At the r2SCAN level, ScTaCN (P4/nmm) shows a bulk modulus of 270 GPa.